Calculated properties

optB88-vdW gives GdRh (Pm-3m) a longitudinal sound velocity of 3.71 km s⁻¹, a transverse elastic wave velocity of 1.60 km s⁻¹ and a characteristic Debye temperature Θ of 196 K. Measurements on GdRh (Pm-3m) find a Debye temperature of 198 K (CsCl type, polycrystal, calorimetric, heat pulse calorimetry).
BEEF-vdW predicts that rock-salt thulium arsenide (Fm-3m) (remark: 4f levels left out) has a calculated band-gap energy of 0.00 eV.